Na3Y3Se5S (Cm) by r2SCAN -> mean distance from S to its 6 nearest neighbours 2.888 Å, mean distance from Se to its 6 nearest neighbours 2.940 Å
ordered Pb2SnSe2Te0.5S0.5 (#38) by PBEsol -> mean distance from S to its 6 nearest neighbours 3.021 Å
Mg3STe2 (C2/m) by r2SCAN -> mean distance from S to its 6 nearest neighbours 2.738 Å
SnBi2SeS2 (Immm) by PBE -> mean distance from S to its 6 nearest neighbours 2.975 Å